Q: What does r2SCAN + spin-orbit coupling give for PtTe2 (P-3m1) (r2SCAN structure) (remark: without dispersion, so weakly bound layers or chains may lie too far apart)?
A: The vF (Fermi-surface average) is 5.91 ×10⁵ m/s.

Task: estimate the PBEsol result for hexagonal CuLuSi (P6_3/mmc, #194) (r2SCAN-optimized geometry).
Answer: vF (Fermi-surface average) 5.18 ×10⁵ m/s

Task: estimate the PBEsol result for orthorhombic GeRhSc (Pnma, #62) (relaxed using the r2SCAN functional, b the shortest axis and c the longest).
Answer: vF (Fermi-surface average) 3.55 ×10⁵ m/s

Task: estimate the r2SCAN result for Ca3Ir4Ge4 (I-43m) (r2SCAN structure).
Answer: vF (Fermi-surface average) 2.86 ×10⁵ m/s

Q: What does r2SCAN give for orthorhombic CPV3 (Cmcm, #63) (at the r2SCAN equilibrium geometry, lattice constants ordered a < c < b)?
A: The vF (Fermi-surface average) is 3.15 ×10⁵ m/s.

Task: estimate the PBEsol result for hexagonal As2CoZr6 (P-62m, #189) (r2SCAN-optimized geometry).
Answer: vF (Fermi-surface average) 3.01 ×10⁵ m/s

Q: What does PBEsol give for BaNi2Si2 (Cmcm) (r2SCAN structure, axes b < a < c)?
A: The vF (Fermi-surface average) is 4.86 ×10⁵ m/s.

Task: estimate the LAK result for tetragonal Au2Ga2Sr (P4/nmm, #129) (r2SCAN-optimized geometry).
Answer: vF (Fermi-surface average) 7.73 ×10⁵ m/s

Task: estimate the r2SCAN + spin-orbit coupling result for hexagonal BeHfSi (P6_3/mmc, #194) (r2SCAN-optimized geometry).
Answer: vF (Fermi-surface average) 5.36 ×10⁵ m/s

Task: estimate the PBEsol result for hexagonal niobium(II) sulfide (P-6m2, #187) (r2SCAN-optimized geometry).
Answer: vF (Fermi-surface average) 6.07 ×10⁵ m/s

Task: estimate the PBEsol result for elemental rhodium (r2SCAN-optimized geometry).
Answer: vF (Fermi-surface average) 6.71 ×10⁵ m/s

Task: estimate the r2SCAN + spin-orbit coupling result for tetragonal BaHg2Tl2 (P4_2/mnm, #136) (r2SCAN-optimized geometry).
Answer: vF (Fermi-surface average) 3.88 ×10⁵ m/s

Task: estimate the r2SCAN result for hexagonal PdYZn (P-62m, #189) (r2SCAN-optimized geometry).
Answer: vF (Fermi-surface average) 4.25 ×10⁵ m/s

Task: estimate the r2SCAN + spin-orbit coupling result for rocksalt scandium monoantimonide (r2SCAN-optimized geometry) (remark: without dispersion, so weakly bound layers or chains may lie too far apart).
Answer: vF (Fermi-surface average) 6.80 ×10⁵ m/s

Q: What does r2SCAN give for Ti2Be17 (R-3m) (r2SCAN structure)?
A: The vF (Fermi-surface average) is 5.48 ×10⁵ m/s.

Task: estimate the r2SCAN + spin-orbit coupling result for cubic In2IrLi (Fm-3m, #225) (r2SCAN-optimized geometry).
Answer: vF (Fermi-surface average) 9.18 ×10⁵ m/s

Task: estimate the LAK result for β-SrSi2 (I41/amd) (r2SCAN structure).
Answer: vF (Fermi-surface average) 6.69 ×10⁵ m/s

Q: What does r2SCAN give for rhombohedral AISe (R-3m, #166) (r2SCAN-optimized geometry) (remark: it has a gap, or nearly one, in some functional, so may be no metal; the lattice has imaginary phonons at 295 K in one or more functionals)?
A: The vF (Fermi-surface average) is 3.39 ×10⁵ m/s.

Q: What does r2SCAN give for orthorhombic CaGe2Ni (Cmcm, #63) (crystal structure from r2SCAN, cell edges c, a, b in order of increasing length)?
A: The vF (Fermi-surface average) is 6.60 ×10⁵ m/s.

Q: What does HSE06 give for tetragonal Al3C4Y5 (P4/mbm, #127) (r2SCAN-optimized geometry)?
A: The vF (Fermi-surface average) is 3.73 ×10⁵ m/s.

Task: estimate the r2SCAN result for CsCl-type CdLu (r2SCAN-optimized geometry).
Answer: vF (Fermi-surface average) 6.46 ×10⁵ m/s

Task: estimate the PBEsol result for trigonal Ga3Pt2 (P-3m1, #164) (r2SCAN-optimized geometry).
Answer: vF (Fermi-surface average) 9.16 ×10⁵ m/s

Task: estimate the r2SCAN + spin-orbit coupling result for tetragonal AlB2Ir5Mg2 (P4/mbm, #127) (r2SCAN-optimized geometry).
Answer: vF (Fermi-surface average) 6.03 ×10⁵ m/s

Task: estimate the HSE06 result for tetragonal Ge2Ni2Sr (I4/mmm, #139) (r2SCAN-optimized geometry).
Answer: vF (Fermi-surface average) 7.37 ×10⁵ m/s